Computed values

[r²SCAN+rVV10] (111)-oriented bixbyite In2O3 with a clean surface, top In atom (originally bonded to 5 O) carrying 3 Cl and 2 PEt3 (the surface has 3 H on its O atoms), surface unit cell of 1.78 nm² (remark: a state may be metastable): Bader atomic charge of In = 1.52 e, sum of the Bader charges of the ligands = -1.45 e, displacement of the In atom toward the vacuum = 2.60 Å, length of the shortest bond between In and a surface atom = 2.15 Å, number of remaining In–surface bonds = 1
[rev-vdW-DF2] reaction tmm* → CH2C(CH)CH2* + H* on Ru/Si-terminated CsCl-type RuSi(110), tmm: trimethylenemethane (remark: not checked against measurements): ΔE of reaction with adsorbates at infinite separation = 0.55 eV